Simulation summary

Calculations on hexagonal Zr₂Ag₂GaAl (space group P6̄m2) with GGA-PBEsol (remark: without LO-TO splitting) yield an ω_max(Γ) of 307 1/cm.